Calculated properties

At the r2SCAN+rVV10 on rescaled r2SCAN geometries level, the V_Al–F complex in Ta2AlC (P63/mmc, hexagonal) (F next to 2 Al and 2 Ta, including the vacancy's formation, F taken from F2 gas, removed Al referred to the pure element) (remark: not checked against measurements) shows a solution energy (without zero-point energy) of -0.66 eV and a solution energy (with zero-point energy from r2SCAN) of -0.64 eV.

According to DFT-HSE06, Sn-substitutional Al in freestanding ML SnO (remark: such values missed their lab check) has a transition level above valence band (+1/0) of 2.61 eV, a transition level below conduction band (+1/0) of 1.38 eV and a transition level relative to the vacuum level (+1/0) of -3.49 eV.

At the B3LYP-D4/C-PCM with no outer waters level, [Sb(C6H4O2)(OH)4]- (solvent: water) (octahedral, singlet, ligand bound by 2 phenolic O; ligand, in any protonation state: catecholate) shows a bond length from Sb to the ligand's phenolic O of 2.057 Å, a shortest bond length from Sb to hydroxide of 1.999 Å and a longest bond length from Sb to hydroxide of 2.011 Å.

According to r2SCAN+rVV10, a shorted capacitor of wurtzite Al0.67Sc0.33N (0001) between Ti-ended TiN(111) electrodes (8 cation planes thick, ordered alloy with zigzag chains of the rarer cation, rock-salt TiN strained to fit the film, abrupt single-domain model, with Sc in place of all the outermost cations at its top interface, polarized away from the top interface, at the interface that the polarization points toward) (remark: not checked against measurements; the electrode is strained by up to 5.6%) has a distance from the film's outermost cations to the electrode's first plane of 2.61 Å, a buckling of the electrode's first plane of 0.20 Å, a Bader charge of the nearer half of the electrode of -0.04 e/nm², a mean Bader charge of the film's outermost N of -2.23 e and a greatest height of the film's N beyond its outermost cations of -0.54 Å.

At the RPBE//rev-vdW-DF2 level, the reaction Ni(CO)4(g) + 4 N2O(g) → Ni(s) + 4 CO2(g) + 4 N2(g) (remark: this method missed its lab check, putting depositions too far uphill) shows an electronic reaction energy of -11.17 eV, a reaction free energy with each gas at 1 bar (200 °C) of -12.98 eV, a reaction free energy with each gas at 1 bar (300 °C) of -13.33 eV and a reaction free energy with each gas at 1 bar (400 °C) of -13.69 eV.

At the PBEsol on r2SCAN+rVV10 geometries level, a Pca2_1 Hf0.5Zr0.5O2 (101) slab in vacuum (8 cation layers) (polar axis c, Hf and Zr in alternate planes, with 3 H2O taken up on each face and 1 × (H⁺ taken off on the positive face and H⁺ added on the negative face) per 37 Å² cell) (remark: not checked against measurements; the bare film is only metastable) shows an energy change from the bare film (per cell, taking up H2O, negative if favorable) of -9.306 eV.

According to rev-vdW-DF2, atomic Cl adsorbed on Si-terminated tetragonal MoSi2(112) precovered with 14.5 F per nm² (1.24 nm² cell) (remark: this method missed its lab check on clean surfaces; the surface itself rearranges; the layer rearranges into a higher form than its reference, and a lower one may exist; the layer has a lower arrangement that the search missed; may include a further rebuilding of the surface) has an adsorption energy (negative if bound) of -3.02 eV and a change in adsorption energy from the clean surface (positive if weaker) of 0.76 eV.

At the RPBE//rev-vdW-DF2 level, H2O2* dissociation to 2 OH* on the Mo(110) surface covered with 4.5 N(CH3)2 per nm² (1.12 nm² cell) (remark: the layer rearranges into a higher form than its reference, and a lower one may exist; any barrier to entering the layer is left out; only an estimate, as no saddle converged) shows an energy of the transition state relative to the gas-phase reactant of 0.36 eV.

According to B2GP-PLYP-D3(BJ)//ωB97X-D3(BJ), the gas-phase dissociative electron attachment e⁻ + Sc(NH2)(NEtMe)2 → Sc(NEtMe)2⁻ + NH2 (remark: not checked against measurements) has a thermochemical threshold energy at 0 K of 3.79 eV.

At the HSE06 on r2SCAN geometries level, a Zn atom (bonded to 4 O; 3.54 Å from the defect) at an O vacancy (charge +2; the missing O was bonded to 2 Ga and 1 Zn; nearest metals Ga at 2.3 Å, Zn at 2.3 Å, Ga at 2.4 Å, Ga at 3.1 Å and Ga at 3.4 Å) in amorphous Ga-Zn-O with Ga:Zn = 2:1 (remark: such values missed their lab check; a learned potential made the glass) shows a quadrupole coupling C_Q of ⁶⁷Zn of -22.8 MHz.

At the r2SCAN+rVV10 level, the etch step *GaF + HF(g) → *GaF-F + H (on 1 O), where F is shared with In (HF splitting its H-F bond; once the site has reacted with 1 HF) on amorphous InGaZnO4 with no adsorbates or capping groups (at a site with one Ga that starts bonded to O at 1.87, O at 1.89, O at 1.90, O at 1.94 and F at 2.20 Å, 1.16 nm² cell) (remark: one patch of a glass that a learned potential made; the reference surface relaxed to a lower form; the saddle covers only a later part of the step) shows a Ga-F distance at the transition state (a bond that the reaction forms) of 2.51 Å and a F-H distance at the transition state (a bond that the reaction breaks) of 1.56 Å.

At the DFT-HSE06 level, a Ba_Hf-Cu_i pair in monoclinic HfO2 (charge 0, spin 1/2, about C1 symmetry, nucleus: O with 1 Cu at 1.91 Å, 2 Hf at 2.11 to 2.13 Å and 1 Ba at 2.55 Å, 1.91 Å from the atom with the most spin) shows a principal ¹⁷O hyperfine value (smallest in size) of -12.3 MHz, a principal ¹⁷O hyperfine value (middle in size) of -12.4 MHz, a principal ¹⁷O hyperfine value (largest in size) of -62.1 MHz and a core-polarization part of the isotropic ¹⁷O hyperfine coupling of 13.3 MHz.

According to PBE0-D3(BJ)//ωB97X-D3(BJ), the reactant adduct of the vapor-phase abstraction step ReF6 + SiCl3 → ReF5 + SiCl3F (triplet) (remark: not checked against measurements; strong spin-orbit coupling is left out) has an enthalpy at 298 K relative to the separated reactants of -7.3 kJ/mol.

At the DFT-HSE06 level, a Se_Si-Cl_i pair in Si (charge 0, spin 1/2, about Cs symmetry, nucleus: Si with 4 Si at 2.36 to 2.37 Å, 5.84 Å from the atom with the most spin, mean of 2 alike) (remark: probably depends on the cell's size; sensitive to the k-mesh; the isotropic part lacks core polarization) shows a principal ²⁹Si hyperfine value (smallest in size) of -21.4 MHz, a principal ²⁹Si hyperfine value (middle in size) of -21.5 MHz and a principal ²⁹Si hyperfine value (largest in size) of -22.0 MHz.

At the r2SCAN+rVV10//rev-vdW-DF2 level, SiFN(CH3)2(a) → SiN(CH3)2(a) + F(a) on Ti5Si3(0001)-Si/Ti (remark: the same calculation in rev-vdW-DF2 missed its lab check; run without spin, with rev-vdW-DF2's change with spin added; the program warned about an electronic state; the barrier may be too low, as DFT didn't follow the whole path) shows an activation barrier from the adsorbed reactant of 0.39 eV.

According to DFT-HSE06, a N_C-Va_C pair in 4H-SiC (on the hexagonal site of C and the quasi-cubic site of C, net spin 0 μB at charge +1 and 1 μB at charge 0, in a metastable form at charge 0) (remark: such values missed their lab check) has a relaxation energy (charge +1, from the geometry of charge 0) of 0.71 eV, a Huang Rhys factor (charge +1, from the geometry of charge 0) of 20, an effective phonon energy (charge +1, along the +1/0 configuration coordinate) of 33 meV, a relaxation energy (charge 0, from the geometry of charge +1) of 0.58 eV, a Huang Rhys factor (charge 0, from the geometry of charge +1) of 18 and an effective phonon energy (charge 0, along the +1/0 configuration coordinate) of 29 meV.

At the HSE06 (partly with r2SCAN force constants) + T-matrix level, As_Mg in MgO (charge +3) (remark: not checked against measurements; the defect's scattering is probably a little low; a charged defect's resonance can depend on the cell's size) shows a lowest resonant phonon-scattering frequency (sharp or broad, from the scattering phase shifts) of 10 THz.

According to DFT-r2SCAN, an In atom (bonded to 5 O; 2.48 Å from the defect) at an O vacancy (charge +2; the missing O was bonded to 4 In; nearest metals In at 2.4 Å, In at 2.5 Å, In at 2.5 Å, In at 2.7 Å and Zn at 3.5 Å) in amorphous In-Zn-O with In:Zn = 2:1 (remark: such values missed their lab check, which had only other elements; a learned potential made the glass; the sign means little, as η is near 1) has a quadrupole coupling C_Q of ¹¹⁵In of -234 MHz and a field-gradient asymmetry η of 0.96.

At the DFT-PBEsol level, Sc,Mo-codoped polar orthorhombic HfO2 (Pca2₁) with 12.5% Sc and 6.25% Mo on the cation sites (stress-free, one quasi-random Hf26Sc4Mo2O64 cell) (remark: not checked against measurements) shows a computed band gap (counting any defect levels) of 1.73 eV.

According to ωB97M-V//ωB97X-D3(BJ), the gas-phase dissociation W(NtBu)2(NMe2)2⁺ → W(NtBu)2(NMe2) + NMe2⁺ (rearranged) (remark: not checked against measurements) has a dissociation energy at 0 K of 2.24 eV.

At the ωB97X-D3(BJ) level, the transition state of the gas-phase ligand exchange WH2Cp2 + SiCl4 → WHCp2Cl + SiHCl3 (singlet path) shows a magnitude of the imaginary frequency of 234 cm-1, a W-Si distance (additional bond between the two reactants) of 3.52 Å, a W-Si Mayer bond order (additional bond between the two reactants) of 0.13 and a total Hirshfeld charge on the first reactant's atoms of 0.52 e.

At the DFT-r2SCAN level, an O atom (bonded to 1 Ga and 2 Zn; 2.85 Å from the defect) at an O vacancy (charge 0; the missing O was bonded to 1 In, 1 Ga and 1 Zn; nearest metals Ga at 1.7 Å, Zn at 1.7 Å, In at 2.2 Å, In at 3.0 Å and Zn at 3.3 Å) in amorphous 2:1:3 indium-gallium-zinc oxide (remark: such values missed their lab check; a learned potential made the glass) shows a quadrupole coupling C_Q of ¹⁷O of -3.91 MHz and a field-gradient asymmetry η of 0.76.

At the rev-vdW-DF2 level, the band of the bend of OH bonded to Al and Si (one mode per cell) at the reacting site before the step Al-O-H* + Hf(NMe2)4 → Al-O-Hf(NMe2)3* + HNMe2 (earlier: AlMe3 monomer binds at O-H and loses Me as CH4, then H2O replaces the grafted group's Me with OH, releasing CH4 (twice)) on α-cristobalite SiO2(101) with 4.9 single silanols per nm² (1.6 nm² cell) (remark: such values missed their lab check in r2SCAN+rVV10) shows a harmonic wavenumber of 1141 cm-1.

At the ωB97X-D3(BJ) level, the gas-phase transition state leading from RhCl(PF3) and GeH4 to the oxidative-addition product RhH(GeH3)Cl(PF3) (triplet path, step 2 of 2) shows a Ge-H distance (bond that the reaction breaks) of 3.49 Å, a Ge-H Mayer bond order (bond that the reaction breaks) of 0.00, a Rh-Ge distance (bond that the reaction forms) of 2.38 Å, a Rh-Ge Mayer bond order (bond that the reaction forms) of 0.90, a Rh-H distance (bond that the reaction forms) of 1.66 Å and a Rh-H Mayer bond order (bond that the reaction forms) of 0.86.

According to PBEsol on rescaled r2SCAN geometries, the substitutional Ni-P pair (both on Cu sites) in Cu (Fm-3m, cubic) (108-site supercell, 3.61 Å apart, on lattice sites 3.57 Å apart, sharing 4 host neighbours) (remark: the same calculation in r2SCAN missed its lab check on indium's pairs in Cu and Ag; may not be converged with the k-mesh) has a binding energy (positive if they attract) of -0.028 eV.

According to DFT-r2SCAN, a freestanding 0.66-nm-thick (0001)-oriented thin film of TaSi2 (P6222, hexagonal) (3 atomic layers, 300 K, current along [10-10]) (remark: not checked against measurements) has a ballistic conductance per width of 6.37 G₀/nm, a ballistic conductance per cross-sectional area of 0.752 ×10¹⁵ S/m², a ratio to the bulk's ballistic conductance per area of 2.12 and a ratio to the bulk's conductivity (at the same constant relaxation time) of 1.80.

According to RPBE//r2SCAN+rVV10, the etch step ClF3(g) → ClF (near the surface, with no covalent bond to it) + F (on 1 As) + F (on 1 In) (ClF3 breaking its Cl-F bond) on bare (110)-oriented In0.5Ga0.5As substrate (1.46 nm² cell) (remark: not checked against measurements; a lower product lies off this path; the alloy is an ordered stand-in) has a reaction energy (from the separated reactants to the product) of -3.67 eV.

According to harmonic transition-state theory on RPBE//rev-vdW-DF2, the reaction SiH3N(CH3)2* → SiH2N(CH3)2* + H* on Si-terminated PtSi(011) (axes b < a < c) precovered with 3.8 N(CH3)2 per nm² (1.58 nm² cell) (remark: may be too fast, as any rise to the separated fragments isn't counted; the reactant is unbound in this method, so this means little) has a log10 of the forward rate constant in s⁻¹ (200 °C) of 9.7, a log10 of the forward rate constant in s⁻¹ (300 °C) of 10.2 and a log10 of the forward rate constant in s⁻¹ (400 °C) of 10.6.

According to HISS, a near-interface O vacancy with added NH, for a-HfO2 on a-In2O3 (0.6 Å into the amorphous In2O3 from interface 1) (remark: one site in one model; the glass itself may hold the carrier; the passivant doesn't stay bonded at the defect; the defect moves or rebonds away from this site; includes a wider rearrangement of the stack; the same calculation in HSE06 missed its lab check) has a transition level above valence band of amorphous In2O3 (+5/+2) of 2.07 eV.

At the r2SCAN with semicore states level, an O atom (bonded to 2 In, 1 Ga and 1 Zn at 1.87 to 2.21 Å) in amorphous 3:2:1 indium-gallium-zinc oxide (defect-free, quenched sample 3) (remark: such values missed their lab check; a learned potential made the glass; the sign means little, as η is near 1) shows a quadrupole coupling C_Q of ¹⁷O of -2.84 MHz.

At the PBEsol with a finer k-mesh on r2SCAN+rVV10 geometries level, a shorted FeCAP made of (001)-oriented Pca21 Hf0.5Zr0.5O2 and (111)-oriented, tantalum-terminated TaN electrodes (8 cation planes thick, ordered alloy, rock-salt TaN strained to fit the film, abrupt single-domain model, polarization counted from cubic fluorite, with 1/2 H added for each outermost cation at its top interface, polarized toward the top interface) (remark: not checked against measurements; an electrode reconstructed; an electrode reconstructed in the reference capacitor; includes any change in the interface's reconstruction) shows an energy change from the stoichiometric interface (relative to H2 at 0 K, uncorrected) of -1.08 eV per H added.

At the HSE06 on r2SCAN geometries level, a Ga atom (bonded to 5 O and 1 H; to 5 O without the defect; 2.05 Å from the defect) at interstitial H (charge -1; as H on metal; nearest metals Ga at 1.6 Å, Ga at 2.0 Å, Ga at 3.1 Å, Ga at 3.6 Å and Ga at 3.6 Å) in amorphous Ga2O3 (remark: such values missed their lab check; a learned potential made the glass; usually not the lowest form at this charge) shows a quadrupole coupling C_Q of ⁷¹Ga of -12.7 MHz.